When Mg₂Y₂Cu (010) [Ibam] (slab thickness = 13.5 Å) is calculated with HSE06 (remark: doubtful: it includes the strain energy of another functional's geometry), the surface energy per unit area is 1.04 J m⁻².
When the (100) surface of Zr2FeSi2 [P4/mbm] (9.2 Å film) is calculated with LDA, the density of states within about 0.2 eV of the Fermi energy is 0.734 states/eV per atom.
When an ultrathin sheet of Hf₃Ti₂S₄Se₆ is calculated with HSE06, the valence band maximum below the vacuum level is 6.06 eV.
We ran vdW-DF on Co₆Pd [P-3m1] and found that its E_f is 0.05 eV atom⁻¹.
We ran r²SCAN+SOC on a neutral Ge vacancy (site 5 of 9) in SnGe9Si2 [Cm] (36-atom cell, from the pure elements) (remark: doubtful: it includes the strain energy of another functional's geometry) and found that its defect formation enthalpy ΔHf is 2.94 eV.
We ran GGA-PBEsol on SnGeSeTe [R3m] (remark: without LO-TO splitting) and found that its highest-frequency Γ mode without LO–TO splitting is 165 cm-1.
When Cu₂Sn₃ (0001) [R-3c] (slab thickness = 5.2 Å) is calculated with r²SCAN, the density of states within about 0.2 eV of the Fermi energy is 0.424 states/eV per atom.
When Fr₂TaOCl₅ [I4mm] is calculated with r²SCAN, the mean atomic volume is 31.9 Å³ per atom.
We ran PET-OMat-S (machine-learned potential) on the Ge_{Al} defect in Fe₅Al₂Si [Fmmm] (1-in-8 replacement) and found that its ΔE_sub is 0.54 eV.
When the Hf_{Ti} defect in 1T-TiSe₂ [P-3m1] (11.1% Hf-doped) is calculated with r²SCAN+D3(BJ), the density of states within about 0.4 eV of the Fermi energy is 0.278 states/eV per atom.
We ran r²SCAN on perovskite LaYO₃ (100) (slab thickness = 6.0 Å) and found that its valence band maximum below the vacuum level is 5.37 eV.
We ran GGA-PBEsol on Cs2KRhCl6 [Fm-3m] and found that its effective mass of electrons is 0.84 m0.
We ran rev-vdW-DF2 on MgPd₂ (001) [Pnma] (slab thickness = 16.2 Å) and found that its WF is 4.33 eV.
We ran r²SCAN+D3(BJ) on Ca₃Mg₄ [P6₃/m] and found that its mean atomic volume is 29.7 Å³ per atom.
When NiPtAl [Pnma] is calculated with r²SCAN, the mean atomic volume is 13.1 Å³ per atom.
We ran GGA-PBEsol on Sc₃NiZn₂ [P4/mmm] and found that its mean atomic volume is 17.0 Å³ per atom.